Simulation summary

Crystal & Symmetry & Case & Theory & Remark & Result \\
\hline
trigonal Al3La9O2(10-10) surface & P-3m1 & LaAl-terminated, with 2 La beneath and, on the other side, terminated by 2 La, with LaAlO, 2 La and LaAlO beneath & r2SCAN & - & surface energy averaged over both terminations 0.96 J/m2; mean direction-averaged surface stress (tensile positive) 0.9 N/m \\
orthorhombic BiBrO2Sr & Cmcm & bismuth-on-strontium antisite defect, growth conditions most conducive to defect formation & r2SCAN with HSE06 band edges & further charges may be stable & midgap formation energy -0.42 eV \\
rhombohedral LiO3Ta & - & neutral oxygen vacancy defect, q=0 & r2SCAN & this method missed its lab check & formation energy with the chemical potential set to half the energy of a free O2 molecule 6.94 eV \\
hexagonal H3NO6Sr2 & P-62m & strontium vacancy defect & r2SCAN with HSE06 band edges & - & no-phonon line energy for electron trapping by the defect in charge state -1 2.36 eV; E_rel (e⁻ capture at q = -1) 1.29 eV; mean phonon energy ħω for electron capture at q = -1 80 meV; lower bound on the electron–phonon coupling strength (Huang–Rhys S) for electron capture at defect charge -1 16.3; classical electron capture barrier for charge state -1 0.22 eV; luminescence band maximum for radiative capture of an electron by the defect with charge -1 1.06 eV \\
CeIr2 & Fd-3m & (111) surface, ending in half a plane of Ir over Ce & r2SCAN & - & work function Φ 3.05 eV \\
alpha-O2Pt & P63mc & lithium in an interstitial position & DD-RSH-CAM & further charges may be stable & (+1/0) charge transition level above the VBM 2.84 eV; donor ionization energy (+1/0) 0.74 eV \\
orthorhombic Al5Co6Ga(021) surface & Cmmm & Co-terminated, with Ga beneath & r2SCAN & - & work function Φ 4.34 eV \\
NiAs-type PtBi & P63/mmc & dilute Ga solute & r2SCAN & it replaces Bi; with a chemical potential of -0.56 eV for the replaced atom & solution energy relative to the elemental solute -0.93 eV \\
monoclinic CaHfO5Si(100) surface & C2/c & O-terminated, with O and CaHfSiO beneath, from the bulk band edges & r2SCAN & - & ionization potential (IP) 7.27 eV \\
monoclinic LaO12Y7 & C2/c & - & r2SCAN & - & calculated Eg 4.61 eV \\
monoclinic Cl2I4In2U & C2/m & - & r2SCAN+rVV10 & - & volume per atom 37.6 A^3/atom \\
La2MgRuO6 & R-3 & (10-11) surface, ending in half a plane of Ru over O & r2SCAN & - & surface energy per unit area 1.78 J/m2 \\
CuSi2P3 & Cc & C on P's site, site 4a at 0.12 0.25 0.88, in the growth that favours it most & r2SCAN with HSE06 band edges & - & midgap formation energy 1.40 eV \\
orthorhombic P2Sr2Zn & Ibam & strontium self-interstitial & r2SCAN+rVV10 with HSE06 band edges & further charges may be stable & (+2/+1) charge transition level above the VBM 1.29 eV; (+2/+1) charge transition level below the CBM 0.11 eV; (+1/0) charge transition level above the VBM 1.37 eV; donor ionization energy (+1/0) 0.03 eV \\
MgBeSi2P4 & I-4 & C on P's site & DD-RSH-CAM & further charges may be stable & (+1/0) charge transition level above the VBM 0.10 eV; donor ionization energy (+1/0) 1.99 eV; acceptor ionization energy (0/-1) 0.37 eV; (0/-1) charge transition level below the CBM 1.72 eV \\
(MoxW1−x)2B (x = 0.75) & I4/mcm & random-alloy phase & r2SCAN & The cell didn't keep the structure that is given, since the atoms of one kind of site moved 0.18 Å together, so its values are those of a distorted form & mixing energy -8.2 meV per atom; regular-solution interaction parameter -0.066 eV per shared site; mass density 11.2 g/cm³; V/V_Vegard − 1 0.1 % \\